Simulation summary

LDA run on RuAl (P213), (001) surface, 7.1 Å film finished: E_vac − E_F = 4.75 eV
PBE run on ZnZr2 (I4/mmm), (1 0 0) facet, 4.9 Å film finished: E_vac − E_F = 3.46 eV